Computed values

solid Ru(C16H36Si4)(CO)3 (C16H36Si4 has SMILES C[Si](C)(C)C1=C([Si](C)(C)C)C([Si](C)(C)C)=C1[Si](C)(C)C), molecular crystal in the P21/c structure, primitive cell of 4 formula units by rev-vdW-DF2 (remark: this method missed its lab check on differences between like compounds; this functional's sublimation energies depend on the pseudopotentials) => static sublimation energy without vibrational contributions 131.4 kJ/mol, sublimation enthalpy at 298 K from the static energy with a −2RT correction 126.4 kJ/mol, negative of the intermolecular lattice energy 137.4 kJ/mol, ΔE_relax (isolated molecule, crystal geometry → optimized geometry) -6.0 kJ/mol
added fluorine atom in amorphous Ru₅₀Ta₅₀, energetically most favourable site in one cell, with tantalum neighbours 2.12, 2.17, 2.21 and 2.23 Å away, ZPVE omitted by RPBE on rescaled r2SCAN geometries (remark: not checked against measurements; a learned potential made the glass) => incorporation energy per atom at the most stable site (F₂ gas reference) -1.36 eV
Si_Nb antisite 0.7 Å below the Si-terminated NbSi₂(10-12) surface by r2SCAN+rVV10 on rescaled rev-vdW-DF2 geometries (remark: the same calculation in rev-vdW-DF2 missed its lab check on pure metals; metastable, as a structure with a displaced host atom lies lower) => reaction energy ΔE for host + Si(s) → Si-substituted host + Nb(s) 2.73 eV, impurity segregation energy, E(this site) − E(same site type 4.1 Å deep) -1.71 eV
decomposition of surface-bound HCOOH to surface-bound HCOO and hydrogen adatom on Ir(211) by harmonic transition-state theory on optB88-vdW//rev-vdW-DF2 (remark: the same calculation in rev-vdW-DF2 missed its lab check on barriers) => log₁₀ of the forward rate constant k_f (s⁻¹) at 200 °C 11.6, log₁₀ of the forward rate constant k_f (s⁻¹) at 300 °C 11.8, log₁₀ of the forward rate constant k_f (s⁻¹) at 400 °C 12.0, log10(k_rev/s⁻¹) at 300 °C, per site at unit coverages 1.3, log10 of the reactive sticking coefficient at 300 °C 0.0
dissociative electron attachment to gas-phase InOI yielding InI⁻ + O by B2GP-PLYP-D3(BJ)//ωB97X-D3(BJ) (remark: not checked against measurements) => thermodynamic threshold energy at 0 K 1.74 eV
clean (0001) facet of Ru, reaction [C2H5O]* + HfCl4 → Cl* + [C2H5O]HfCl3 at a full inhibitor layer of ethanol (bound by EtOH → C2H5O* + ½ H2; 5.7 per nm²), surface cell area 1.57 nm², p = 10 Pa by transition-state theory on rev-vdW-DF2//r2SCAN+rVV10 (remark: not checked against measurements; a lower path may exist; from a constrained structure, not a true saddle; the separated products may be too high; the top may be a constrained point on the way into the layer; with estimated vibrations) => log10(r_net / s⁻¹) per site at 150 °C, competing reactions neglected -1.7, log10(r_net / s⁻¹) per site at 250 °C, competing reactions neglected -1.5, log10(r_net / s⁻¹) per site at 350 °C, competing reactions neglected -1.3
silicon substituting for hafnium near the interface of amorphous HfO₂ on amorphous InGaZnO₄, 2.5 Å from interface 2 in a-HfO₂, coordinated by 6 O by HISS (remark: one site in one model; includes a wider rearrangement of the stack; the same calculation in HSE06 missed its lab check) => ε(+2/0) − E_VBM, a-InGaZnO₄ 1.93 eV
layered hexagonal phase of AlN containing zinc at 16.7% and titanium at 16.7% of the cation sites, constrained to stay flat, fully relaxed Al₃₂Zn₈Ti₈N₄₈ supercell, one special quasi-random structure by PBEsol (remark: not checked against measurements) => unit-cell edge length a 3.348 Å, c lattice parameter 4.238 Å